Calculated properties

cubic SiC2N4 (100) deposited on rhombohedral Ga3PO7 (11-20) by r2SCAN+rVV10 with HSE06 band edges => valence band step from Ga3PO7 to SiC2N4 0.306 eV, conduction band step from Ga3PO7 to SiC2N4 0.402 eV
cubic Cs2SnCl6 (110) deposited on tetragonal CuInSe2 (110) by r2SCAN+rVV10 with HSE06 band edges => valence band step from CuInSe2 to Cs2SnCl6 -3.04 eV, conduction band step from CuInSe2 to Cs2SnCl6 0.134 eV
tetragonal CdSiAs2 (110) deposited on cubic CdTe (110) by r2SCAN+rVV10 with HSE06 band edges => valence band step from CdTe to CdSiAs2 0.244 eV, conduction band step from CdTe to CdSiAs2 0.406 eV
C2/m AlNbO4(001) on Cmcm KCuO2(110) by r2SCAN+rVV10 with HSE06 band edges => valence band step from KCuO2 to AlNbO4 -0.828 eV, conduction band step from KCuO2 to AlNbO4 1.34 eV